r²SCAN+rVV10 run on fluorinated silicate glass (SiOF) containing 7 at.% F (Si36F8O68 cell), reaction Si-O + H2S → Si-SH + H-O of one molecule with one Si-O bond, at one 1.63 Å bond picked for a low product, with the attacked Si bonded to 4 O, and the leaving O to 2 Si at an angle of 128° to the bond, in the product (remark: the glass is a bond-switching model) finished: internuclear distance r between the attacked silicon and the leaving oxygen = 3.41 Å, r(Si_attacked–S_molecule) = 2.12 Å, separation between the incoming molecule's S and the transferred H = 5.31 Å, distance d(O–H) between the leaving and transferred atoms = 0.97 Å
HSE06 run on 4H-SiC, point defect Ta_Si, 4H polytype, charge 0, spin 1/2, on the quasi-cubic site of Si, about C1 symmetry, nucleus: Si with 4 C at 1.87 to 1.91 Å, 2.99 Å from the atom with the most spin (remark: not fully relaxed; rough, as it's sensitive to the k-mesh; the isotropic part lacks core polarization) finished: ²⁹Si isotropic hyperfine coupling constant = -30.3 MHz, ²⁹Si anisotropic HFCC A_aniso (A∥ = A_iso + 2A_aniso) = -0.95 MHz
rev-vdW-DF2 run on HfBr/HfN(100) with mixed Hf/N termination finished: d(Hf_ads–N_surf), shortest = 2.06 Å, shortest Hf(adsorbate)–Hf(surface) bond length = 3.08 Å, d(Br_ads–Hf_surf), shortest = 2.85 Å, length of the Hf–Br bond in the adsorbed state = 2.64 Å
HSE06 on r²SCAN geometries run on amorphous ternary oxide containing indium and zinc in a mole ratio of 1 to 2, O atom (bonded to 2 In and 2 Zn; 3.79 Å from the defect) at interstitial H (charge +1; as a hydroxyl; nearest metals Zn at 2.2 Å, Zn at 2.5 Å, In at 2.6 Å, In at 2.6 Å and In at 2.8 Å) (remark: such values missed their lab check; a learned potential made the glass) finished: ¹⁷O QCC (C_Q) = 3.31 MHz
RPBE on r²SCAN geometries run on HfC [Fm-3m, #225], Rh diffusion via vacancies, on Hf's site, paired with a vacancy of Hf, rich limits set by the pure elements or spontaneous vacancies, ignoring other compounds (remark: the same calculation in r2SCAN missed its lab check; a lower path may be missing; diffusion in real samples may be far faster) finished: diffusion activation energy at the equilibrium vacancy concentration under Hf-rich conditions = 10.48 eV, diffusion activation energy at the equilibrium vacancy concentration under C-rich conditions = 9.36 eV
ωB97M-V/C-PCM//B3LYP-D4 run on the aqueous cleavage of the Hf-O bond of Hf(OH)3-OHf(OH)3 (a cluster model of HfO2) by two HF, 3 further explicit waters, etchant at 1 mol/L, its parts already together, a path on which the metal first binds the new group (remark: this method missed its lab check; includes the metal's uptake of water; the metal may hold too few waters; forms with a further bridge, which can be much lower, were left out) finished: ΔG of TS2 vs. separated reactants (Hf–F formation, 25 °C) = -177.3 kJ mol⁻¹
LAK on r²SCAN geometries run on In2O3 in the amorphous state, O atom (bonded to 4 In; 2.34 Å from the defect) at interstitial H (charge +1; as a hydroxyl; nearest metals In at 2.5 Å, In at 2.6 Å, In at 2.6 Å, In at 3.0 Å and In at 3.4 Å) (remark: such values missed their lab check; a learned potential made the glass; the sign means little, as η is near 1) finished: ¹⁷O QCC (C_Q) = -1.18 MHz
optB86b-vdW on r²SCAN geometries run on MoSi2 [I4/mmm, #139], Sb diffusion via vacancies, on Si's site, paired with a vacancy of Si, rich limits set by the pure elements or spontaneous vacancies, ignoring other compounds (remark: the same calculation in r2SCAN missed its lab check; may not be converged with the cell's size; diffusion in real samples may be far faster) finished: diffusion activation energy at the equilibrium vacancy concentration under Mo-rich conditions = 1.57 eV, diffusion activation energy at the equilibrium vacancy concentration under Si-rich conditions = 2.26 eV
PBEsol on HSE06 geometries run on 2H-AlN, nearest-neighbor S_N–Ti_Al pair, charge +1, spin 1/2, about Cs symmetry, nucleus: Al with 4 N at 1.85 to 1.94 Å, 2.72 Å from the atom with the most spin (remark: the sign means little, as η is near 1) finished: ²⁷Al nuclear quadrupole coupling constant (NQCC) = -6.41 MHz
RPBE+D4 run on Cl at the coincidence interface of Cu(111) with two sheets of 2H-MoS2, one solute atom per 1.04 nm², matched at 19:12 surface cells, rotated by 6.6°, MoS2 strained by -0.2% and -0.2% (remark: not checked against measurements; an idealized interface, with no sites tried inside the MoS2) finished: ΔE_seg for the most stable segregation site, bulk Cu substitutional reference (negative = attractive) = -1.44 eV
r2SCAN run on ZrB2 [P6/mmm], Ti on Zr's site, rich limits set by the pure elements or spontaneous vacancies, ignoring other compounds (remark: not checked against measurements; may not be converged with the cell's size) finished: defect formation energy of dissolved Ti, Zr-rich chemical potentials, bulk Ti reference = 0.29 eV, defect formation energy of dissolved Ti, B-rich chemical potentials, bulk Ti reference = -2.91 eV
rev-vdW-DF2 run on N2(ads) on Rh(111) with an initial acetylacetonate coverage of 1.9 per nm², 1.57 nm² cell, acac: acetylacetonate finished: d(N_ads–Rh_surf), shortest = 1.92 Å, adsorbate N–N bond length = 1.12 Å
r²SCAN on HSE06 geometries run on HfSiO4 [I41/amd], Y on Hf's site next to Y on Hf's site, charge 0, spin 1, about C2h symmetry, nucleus: O with 1 Si at 1.61 Å, 1 Y at 2.20 Å and 1 Hf at 2.23 Å, 2.91 Å from the atom with the most spin, mean of 4 alike (remark: in a test radical the isotropic part was over 25% off the all-electron value) finished: ¹⁷O A_iso = -3.48 MHz, anisotropic ¹⁷O hyperfine coupling constant b (A∥ = a + 2b) = -3.73 MHz
rev-vdW-DF2//r²SCAN+rVV10 run on Ge(100)-(2×1) surface with every surface dimer terminated by one I per atom, etch step (*Ge)2(*GeI)GeI + I(g) → (*Ge)2GeI2 + *GeI• (I• breaking the Ge-Ge dimer bond), 1.28 nm² cell (remark: not checked against measurements; without the halogen atom's spin-orbit coupling) finished: adsorption energy of the unreacted molecule (negative = exothermic) = -0.68 eV
PBEsol with a finer k-mesh on r²SCAN+rVV10 geometries run on ferroelectric o-phase (Pca21) Hf0.5Zr0.5O2 (001) layer between two grounded Ti-terminated TiN (111) contacts, 8 cation planes thick, ordered alloy, rock-salt TiN strained to fit the film, abrupt single-domain model, polarization counted from cubic fluorite (remark: the same calculation in r2SCAN+rVV10 missed its lab check; includes any change in the interface's bonding) finished: ΔΦ_B for electrons (P away from electrode − P toward electrode) = 0.46 eV
PBEsol (partly with r²SCAN force constants) + T-matrix run on α-GaN, point defect H_i, charge +1 (remark: not checked against measurements; the defect's scattering is probably a little low; a charged defect's resonance can depend on the cell's size; rough, as an atom is too loosely held to be harmonic) finished: lowest resonant phonon-scattering frequency, sharp or broad, from the scattering phase shifts = 2.4 THz